Crystal & Case & Theory & Remark & Result \\
\hline
protonolysis reaction Ti(CH3)Cl3 + CH3CH(CH3)OH → Ti(CH3CH(CH3)O)(CH3)Cl2 + HCl in the gas phase & - & transition-state theory with Eckart tunneling on PW6B95-D3(BJ)//ωB97X-D3(BJ) & the same calculation in ωB97M-V missed its lab check on rates & log10 of the high-pressure-limit rate constant (cm³ molecule⁻¹ s⁻¹) at 100 °C -17.2; log10 of the high-pressure-limit rate constant (cm³ molecule⁻¹ s⁻¹) at 200 °C -16.9; log10 of the high-pressure-limit rate constant (cm³ molecule⁻¹ s⁻¹) at 300 °C -16.6; log10 of the high-pressure-limit rate constant (cm³ molecule⁻¹ s⁻¹) at 400 °C -16.5 \\
amorphous multicomponent oxide with In, Ga and Zn cations in a mole ratio of 2:1:3 & In atom (bonded to 5 O at 2.03 to 2.57 Å), melt-quench model no. 6, without defects & r²SCAN with semicore states & such values missed their lab check, which had only other elements; a learned potential made the glass & indium-115 quadrupolar coupling C_Q -294 MHz \\
gaseous CoCp(CO)(SMe2) & name: carbonyl(cyclopentadienyl)(dimethyl sulfide)cobalt & G0W0@ωB97X-D3(BJ)//ωB97X-D3(BJ) & not checked against measurements; a ground state's spin is unsure & vertical ionization energy from occupied level 13 (counted from the HOMO, degenerate levels as one) 14.5 eV; vertical ionization energy from occupied level 14 (counted from the HOMO, degenerate levels as one) 14.6 eV; vertical ionization energy from occupied level 15 (counted from the HOMO, degenerate levels as one) 14.6 eV; vertical ionization energy from occupied level 16 (counted from the HOMO, degenerate levels as one) 15.1 eV; vertical ionization energy from occupied level 17 (counted from the HOMO, degenerate levels as one) 15.7 eV; vertical ionization energy from occupied level 18 (counted from the HOMO, degenerate levels as one) 15.9 eV \\
bare (001) surface of monoclinic HfO2 & Ta atom (in C10H30N5Ta; bonded to 5 N, and to O of the surface) of reacted Ta(NMe2)5 (split into C8H24N4Ta (on Hf and O) and C2H6N (on Hf)), adsorbate coverage of 0.95 per nm² & r²SCAN ΔSCF on r²SCAN+rVV10 geometries & its lab check passed, but had no case like this; the surface is metastable, as it has a lower form; includes a rearrangement of the slab; its calibration, in a metal, may not carry over; other products may be lower; less sure for a transition metal in a compound & Ta 4f7/2 BE (vs. E_vac of the adsorbate-free surface, one-point calibration to experiment) 30.68 eV \\